First-principles data

ordered In0.125Al0.875N (space group Cm, no. 8), point defect Er(Al), ordered compound, not a random alloy, Wyckoff site 2a, 4 × N at d_avg = 1.91 Å by HSE06 hybrid DFT (remark: this charge state isn't settled) -> nearest-neighbour Er–N distance, charge state 0 2.16 Å, Er displacement from the ideal lattice site, charge state 0 0.04 Å
alpha-Si3N4 (space group P31c), Er on Si's site, on the 6c site with 4 N neighbours at a mean 1.74 Å by HSE06 hybrid DFT -> nearest-neighbour Er–N distance, charge state +1 2.17 Å, Er displacement from the ideal lattice site, charge state +1 1.93 Å, nearest-neighbour Er–N distance, charge state -1 2.09 Å, Er displacement from the ideal lattice site, charge state -1 0.17 Å